Simulation summary

CsKAgSb in Pnma | r2SCAN+rVV10 | density: 4.54 g/cm3 | decomposition energy (negative if stable): 11 meV atom⁻¹ | cohesive energy: 2.40 eV/atom